First-principles data

Task: estimate the HSE06 on r2SCAN geometries result for an O atom (bonded to 1 In, 1 Ga and 2 Zn at 1.86 to 2.15 Å) in a-InGaZnO4 (cooling rate 3 K/ps) (non-defective cell, melt-quench realization 3) (remark: such values missed their lab check; a learned potential made the glass).
Answer: ¹⁷O quadrupolar coupling constant C_Q 2.94 MHz